[r2SCAN+U+rVV10] GeW2O7 [C2/c]: maximum local moment m_max = 0.46 μB, saturation magnetisation μ_0M_s = 0.00 T, energetic preference for ferromagnetism over the lowest-lying alternative ordering = -3 meV per magnetic atom
[r2SCAN+U+rVV10] Y2BiNiO6 [P1] (remark: the magnetic order is undecided): maximum local moment m_max = 1.69 μB, energetic preference for ferromagnetism over the lowest-lying alternative ordering = -1 meV per magnetic atom
[r2SCAN+rVV10] NiP2Se7 [C2/m]: maximum local moment m_max = 1.30 μB, saturation magnetisation μ_0M_s = 0.00 T, energetic preference for ferromagnetism over the lowest-lying alternative ordering = -10 meV per magnetic atom
[DFT (r2SCAN)] NaSrBe2Ni6ScAl13O36 [Pm] (remark: the magnetic order is undecided): maximum local moment m_max = 1.98 μB, saturation magnetisation μ_0M_s = 0.06 T, energetic preference for ferromagnetism over the lowest-lying alternative ordering = 0.0 meV per magnetic atom
[r2SCAN+U] Bi4Fe2O9 [Pc]: maximum local moment m_max = 3.80 μB, saturation magnetisation μ_0M_s = 0.00 T, energetic preference for ferromagnetism over the lowest-lying alternative ordering = -67.3 meV per magnetic atom
[r2SCAN+rVV10] Zn2CrS4 [Pnnm]: maximum local moment m_max = 2.60 μB, saturation magnetisation μ_0M_s = 0.18 T, energetic preference for ferromagnetism over the lowest-lying alternative ordering = 15 meV per magnetic atom
[DFT (r2SCAN)] SrCrCoPdP3 [Pnnm]: maximum local moment m_max = 2.39 μB, saturation magnetisation μ_0M_s = 0.00 T, Fermi-level spin polarization magnitude = 0.00 %
[DFT (r2SCAN)] ScAl2N3 [P3m1] (remark: the magnetic order is undecided): maximum local moment m_max = 0.28 μB, saturation magnetisation μ_0M_s = 0.02 T, Fermi-level spin polarization magnitude = 76 %, energetic preference for ferromagnetism over the lowest-lying alternative ordering = 0.0 meV per magnetic atom
[DFT (r2SCAN)] Ba2Nd2Cu2Ti2O11 [P4/mmm] (remark: 4f moments left out): maximum local moment m_max = 0.51 μB, saturation magnetisation μ_0M_s = 0.00 T, energetic preference for ferromagnetism over the lowest-lying alternative ordering = -70 meV per magnetic atom
[DFT (r2SCAN)] K2Cu4NiCoS5 [I-4m2]: maximum local moment m_max = 2.07 μB, saturation magnetisation μ_0M_s = 0.00 T, Fermi-level spin polarization magnitude = 0.00 %, energetic preference for ferromagnetism over the lowest-lying alternative ordering = -11 meV per magnetic atom
[DFT (r2SCAN)] Nb3Cr2In [P-1]: maximum local moment m_max = 2.51 μB, energetic preference for ferromagnetism over the lowest-lying alternative ordering = -264 meV per magnetic atom
[r2SCAN+U] LiNiOF [Pmmn]: maximum local moment m_max = 1.67 μB, saturation magnetisation μ_0M_s = 0.00 T, energetic preference for ferromagnetism over the lowest-lying alternative ordering = -38 meV per magnetic atom
[r2SCAN+U] CrMo2O6 [Pnnm]: maximum local moment m_max = 2.43 μB, saturation magnetisation μ_0M_s = 0.71 T, Fermi-level spin polarization magnitude = 100 %, energetic preference for ferromagnetism over the lowest-lying alternative ordering = 9 meV per magnetic atom
[DFT (r2SCAN)] Nb5Co3 [Im-3m]: maximum local moment m_max = 1.64 μB, saturation magnetisation μ_0M_s = 0.43 T, Fermi-level spin polarization magnitude = 54 %, energetic preference for ferromagnetism over the lowest-lying alternative ordering = 33 meV per magnetic atom
[r2SCAN+U] monoclinic TiO: maximum local moment m_max = 0.74 μB, saturation magnetisation μ_0M_s = 0.00 T
[DFT (r2SCAN)] LaVMnB6 [Imm2]: maximum local moment m_max = 2.34 μB, saturation magnetisation μ_0M_s = 0.35 T, Fermi-level spin polarization magnitude = 5 %, energetic preference for ferromagnetism over the lowest-lying alternative ordering = 37 meV per magnetic atom